Computed values

Task: estimate the PBE result for Sc2TaNbO8 [C2].
Answer: average distance d_avg from Ta to the 4 nearest atoms 1.919 angstrom and average distance d_avg from Nb to the 4 nearest atoms 1.905 angstrom

In experiments on MgO (Fm-3m), the ionisation energy is 9.1 eV (UPS).
Q: What does PBE+D3(BJ) give for the (001) surface of MgO [Fm-3m] (17.0 Å film)?
A: The valence band maximum below the vacuum level is 5.2 eV.

Q: What does SCAN give for the point defect Bi_Sb in aurostibite (gold diantimonide) (6.25% Bi doping)?
A: The D(E) averaged from about 0.4 eV below to about 0.4 eV above E_F is 0.412 states/eV per atom.

Task: estimate the PBEsol result for the point defect Si_Al in rhombohedral ordered Ga0.75Al0.25P [R3m] (1 out of 4).
Answer: lattice parameter along the a axis 3.847 angstrom, unit cell dimension c 37.44 angstrom, mean dopant-site bond length (CN = 4) 2.296 angstrom and relative variation of the volume per atom -0.945 %

Q: What does LDA give for the point defect V_Sn^{×} (site 1 of 2) in trigonal Ba2SrSn3O9 [P-3m1] (supercell size: 30 atoms)?
A: The total spin magnetic moment of the cell is 4 μ_B and the largest atomic spin magnetic moment is 0.568 μ_B.

Task: estimate the LDA result for the point defect Zn_In (site 3 of 4) in monoclinic In4GaAs2Sb3 [Cm] (1 out of 12) (remark: doubtful: it includes the strain energy of another functional's geometry).
Answer: energy of substitution 0.6 eV

Task: estimate the PBE result for the point defect V_Sn^{×} (site 3 of 4) in monoclinic CaPbSn2 [P2/m] (24-atom host supercell, chemical potentials taken from the elemental phases) (remark: doubtful).
Answer: formation enthalpy 0.7 eV

Task: estimate the PBE result for the point defect In_Sn in hexagonal Cu3Sn [P63/mmc] (1 out of 6).
Answer: D(E) averaged from about 0.4 eV below to about 0.4 eV above E_F 0.280 states/eV per atom